DFT results

With HSE, we obtain for the hafnium vacancy in zircon-type hafnium silicate (remark: the host may rearrange around v_Hf(+2); the host may rearrange around v_Hf(+1)) a transition level above valence band (+2/+1) of 0.71 eV and a transition level below conduction band (+2/+1) of 6.53 eV.
Calculations on a magnesium antisite on the vanadium site in triclinic magnesium pyrovanadate (site 2i at 0.36 0.29 0.86) with HSE yield a transition level above valence band (-2/-3) of 3.33 eV and a transition level below conduction band (-2/-3) of 1.14 eV.